Calculated properties

| Compound | Symmetry | System | Theory | Remark | Isotropic hyperfine coupling to arsenic-75 [MHz] | Axial component T of the As-75 hyperfine tensor (A∥ = a<sub>iso</sub> + 2T) [MHz] |
|---|---|---|---|---|---|---|
| cubic gallium arsenide | - | hydrogen interstitial (H<sub>i</sub>), charge 0, spin 1/2, about C3v symmetry, nucleus: As with 1 H at 1.71 Å and 3 Ga at 2.42 Å, with the most spin | r2SCAN on HSE06 geometries | this charge is never the stable one; the isotropic part lacks core polarization; in a test radical the isotropic part was over 25% off the all-electron value | 204 | 129 |
| diamond cubic silicon | - | arsenic at a substitutional site next to platinum at a substitutional site (AsSi–PtSi), charge 0, spin 1/2, about Cs symmetry, nucleus: As with 3 Si at 2.37 to 2.38 Å and 1 Pt at 2.43 Å, part of the defect, 2.43 Å from the atom with the most spin | HSE06 | the isotropic part lacks core polarization; in a test radical the isotropic part was over 25% off the all-electron value | -44.5 | -1.85 |
| alpha-quartz silica | - | arsenic incorporated on the silicon sublattice next to a hydrogen interstitial (As<sub>Si</sub>–H<sub>i</sub>), charge -1, spin 1/2, about C1 symmetry, nucleus: As with 3 O at 1.87 to 1.98 Å, part of the defect and with the most spin | r2SCAN on HSE06 geometries | this charge is never the stable one; the isotropic part lacks core polarization; in a test radical the isotropic part was over 25% off the all-electron value | 186 | 288 |
| sapphire (alumina) | - | arsenic incorporated on the aluminum sublattice (AsAl), charge -3, spin 1/2, about C1 symmetry, nucleus: As with 2 O at 1.99 to 2.01 Å, part of the defect and with the most spin | r2SCAN on HSE06 geometries | this charge is never the stable one; the isotropic part lacks core polarization; in a test radical the isotropic part was over 25% off the all-electron value | -134 | 246 |
| wurtzite AlN | P63mc | As on N's site, charge +3, spin 1/2, about C1 symmetry, nucleus: As with 1 N at 1.97 Å and 4 Al at 2.28 to 2.53 Å, part of the defect and with the most spin | PBEsol on HSE06 geometries | the isotropic part lacks core polarization; in a test radical the isotropic part was over 25% off the all-electron value | -29.7 | 185 |
| C | Fd-3m | As on C's site next to a vacancy of C, charge +1, spin 1, about D3d symmetry, nucleus: As with 6 C at 2.02 Å, part of the defect, 2.02 Å from the atom with the most spin | PBEsol on HSE06 geometries | the isotropic part lacks core polarization; in a test radical the isotropic part was over 25% off the all-electron value | -95.3 | 2.04 |
| beta-Si3N4 | P63/m | As on N's site, charge -1, spin 1/2, on the N site with 3 Si at a mean 1.74 Å, about C1 symmetry, nucleus: As with 3 Si at 2.15 to 2.25 Å, part of the defect, 2.25 Å from the atom with the most spin | r2SCAN on HSE06 geometries | this charge is never the stable one; the isotropic part lacks core polarization; in a test radical the isotropic part was over 25% off the all-electron value | 8.19 | 1.86 |